Computed values

According to r2SCAN+rVV10, the reaction 2 As (top layer) → As2(g) + a dimer vacancy (desorption of a group V dimer) at the two atoms of one dimer (bare As and bare As) on clean GaAs(001)-c(4×4)β, strained by +3.0% in its plane (the dimer is the middle one of its block, 1.35 nm² cell) (remark: not checked against measurements; for the first to leave a perfect terrace; no saddle was found) has a forward reaction barrier, E$_a$,fwd of 4.38 eV. According to a collision-limit estimate on CCSD(T)//PBE0-D3(BJ), the gas-phase reaction AlH2Cl → AlH2 + Cl (remark: not checked against measurements) has an upper bound on log10(k∞/s⁻¹) at 200 °C of -38.4, an upper bound on log10(k∞/s⁻¹) at 300 °C of -28.8 and an upper bound on log10(k∞/s⁻¹) at 400 °C of -22.1. At the PBE0-D3(BJ)//ωB97X-D3(BJ) level, the gas-phase reaction Si(CH3)2(N(CH3)2)2 + Si(OCH3)(OSiH3)3 → Si(CH3)2(N(CH3)2)(OSi(OSiH3)3) + N(CH3)3 (second reactant: a molecular model of a methoxy group; surface modeled: silica) (remark: not checked against measurements) shows a 298 K reaction enthalpy of -118.9 kJ/mol. According to rev-vdW-DF2, the elementary step AlH$_3$* + NiCl$_2$* → AlH$_3$Cl* + NiCl* on Al/Ni-terminated NiAl(110) (remark: this method puts whole depositions too far uphill) has a reaction energy for separately adsorbed reactants and products of -0.43 eV. According to optB88-vdW//rev-vdW-DF2, BH$_3$* → BH$_2$* + H* on Mo(110) already carrying 1.7 × 10¹⁴ (CH$_3$)$_3$CN/cm² (1.75 nm² cell) (remark: the same calculation in rev-vdW-DF2 missed its lab check on clean surfaces' barriers; the clean surface's cell may differ in width) has a ΔE$_{TS}$ relative to the clean surface (gas-phase reference for both) of -0.12 eV. According to RPBE on rescaled PBEsol geometries, the [11$\bar{2}$]-oriented open step on the nitrogen-terminated (111) face of cubic TiN (titanium(III) nitride) [No. 225] (unreconstructed, one layer high, from the vicinal (153) surface with terraces 4.5 Å wide, second lowest-energy edge termination in PBEsol at midway chemical potentials, whose least coordinated atom is N with 2 neighbours, stoichiometric) (remark: the same calculation in r2SCAN+rVV10 missed its lab check; a single point with large forces left, so relaxing it would change the energy; may include a rearrangement that the flat terrace's cell can't make; the unreconstructed terrace may be unstable against steps) has a step formation energy E$_{step}$ per unit cell along the step of 749 meV and a step line energy of 142.8 meV/Å. At the DFT (r2SCAN) level, a C$_{Si}$-O$_{C}$ pair in 4H-carborundum [No. 186] (4H polytype, charge +2, on the Si site with 4 C at 1.88 to 1.89 Å and the C site with 4 Si at 1.88 to 1.90 Å, atom: C with 3 C at 1.52 to 1.53 Å, part of the defect) shows a ground-state Bader charge of C of 0.01 e. At the r2SCAN-D4//ωB97X-D3(BJ) level, the gas-phase reaction WCl5 + SiH3OSiOSiH3 → W(SiCl(OSiH3)2)Cl4 (second reactant: a molecular model of a twofold Si, which is a silylene; surface modeled: silica) (remark: not checked against measurements; the new group bends back onto the metal, which a surface may not allow; strong spin-orbit coupling is left out; the bond is only partly broken in the product) shows a 298 K reaction enthalpy of -187.9 kJ/mol.